| Formula | Symmetry | Case | Theory | Remark | Result |
|---|---|---|---|---|---|
| TS2 structure for aqueous-phase Si–O scission of Si(OH)F2-OSiH3 (a molecular model of SiO2) by the H2PO4⁻ anion | - | 3 further explicit waters, etchant at 1 mol/L, associative path; at this point: Si-O breaks and H transfer | ωB97M-V/SMD//B3LYP-D4 | - | WBI(Si–O_leaving) 0.41; IAO charge on the central Si atom 1.98 e; charge of the departing O atom in the intrinsic atomic orbital basis -0.91 e |
| pristine RuAl(110) | - | C atom (in CO; bonded to O, and to 2 Ru and Al of the surface) of reacted Cr(CO)6 (split into C5CrO5 (on Al and Ru) and CO (on Al and Ru)), coverage 1.00 × 10¹⁴ cm⁻² | r²SCAN+rVV10 | other products may be lower | d_C-O 1.18 angstrom; shortest C–Ru bond length to the surface 1.97 angstrom; longest adsorbate–surface C–Ru bond 2.13 angstrom; C–Al bond length to the surface 2.31 angstrom; height h above the top non-H atom of the adsorbate-free slab 1.5 angstrom |
| monoclinic ZrO2 | P21/c | Te on O's site, on the O site with 4 Zr neighbours at a mean 2.21 Å, net spin 1 μB at charge +5 and 0 μB at charge +4, in a metastable form at charge +5 | HSE06 hybrid DFT | it has rearranged away from the named sites; one charge is never the lowest (negative U); an unsure charge correction; such values missed their lab check | Franck–Condon shift dFC in charge state +5, from the geometry of charge state +4 0.87 eV; Huang–Rhys factor on the q = +5 potential energy surface, starting from the q = +4 structure 27; effective phonon energy ħΩ in charge state +5, along the +5/+4 configuration coordinate 25 meV; Franck–Condon shift dFC in charge state +4, from the geometry of charge state +5 1.07 eV; Huang–Rhys factor on the q = +4 potential energy surface, starting from the q = +5 structure 34; effective phonon energy ħΩ in charge state +4, along the +5/+4 configuration coordinate 26 meV |
| perovskite polymorph of NdGaO3 | - | monodomain Pnma crystal, T = 0 K, strain clamped at the stress-free state, pseudocubic axes with a ≤ b ≤ c | r²SCAN+rVV10 with PBEsol's Born charges and ε∞ | - | static k-value in the a direction 19.4; static κ along the b axis 20.7; c-axis static dielectric constant 20.7 |
| pair of neutral Mg and Ta atoms in vacuum | - | lowest-lying state found, classical elastic scattering, repulsive part of the interaction, Mg initially at rest, vs. Ta lab kinetic energy | scalar-relativistic r²SCAN | not checked against measurements | nuclear stopping cross section at 844 eV 674 eV Å²; nuclear stopping cross section at 2533 eV 1180 eV Å²; nuclear stopping cross section at 8445 eV 2000 eV Å²; nuclear stopping cross section at 25335 eV 3030 eV Å² |
| hydrolysis of the Si–N bond in the SiCN cluster model Si(NH2)3-N(CH3)2 by H2O in aqueous solution | - | neat H₂O, associative path, 3 added explicit H₂O | PBE0-D3(BJ)/SMD//B3LYP-D4 | this method missed its lab check; the change with temperature is unreliable; ωB97M-V's Si-N barriers are far below those from measured etch rates | log₁₀(k_TST/s⁻¹) per bond (pure H₂O, 80 °C) 3.4; log₁₀(k_TST/s⁻¹) per bond (pure H₂O, 160 °C) 3.7 |
| (0001) surface of β-Si3N4 with NH2 and NH coverages of 6.0 and 6.0 nm⁻² | - | Hf atom (in C4H15HfN4; bonded to 3 N, and to 2 N of the surface) of the adsorbed product of the step N-Hf(NMe2)3* + N2H4 → N-Hf(NMe2)2(NHNH2)* + HNMe2 (earlier: Hf(NMe2)4 binds at N-H and loses NMe2 as HNMe2), coverage 0.67 × 10¹⁴ cm⁻² | HSE06 ΔSCF on r²SCAN+rVV10 geometries | its lab check passed, but had no case like this; its calibration, in a metal, may not carry over; the product may have lower forms; less sure for a transition metal in a compound | BE(Hf 4f7/2) relative to E_vac of the surface prior to adsorption (single-line experimental calibration) 19.04 eV |
| a stack of α-In2Se3 (fourfold side up), α-In2Se3 (fourfold side down) and α-In2Se3 (fourfold side down) (bottom to top) in AcBbA BaAcB AbBcA stacking | - | sites lettered from the bottom, anions in capitals | optB86b-vdW | not checked against measurements; rough, as the gap is nearly or fully closed | van der Waals gap between the facing atomic planes of layers 1 and 2 from the bottom 3.080 angstrom; van der Waals gap between the facing atomic planes of layers 2 and 3 from the bottom 2.987 angstrom |